Crystal, Symmetry, Case, Method, Magnetic moment of La (at the transition state) [μB], Relaxation volume (at the transition state) [Å³], Shortest La-Ni distance (at the transition state) [Å], Shortest La-Al distance (at the transition state) [Å]
NiAl, Pm-3m, "La migration by the vacancy mechanism, on Ni's site, paired with a vacancy of Ni", r2SCAN meta-GGA, 0, 27.2, 2.55, 2.78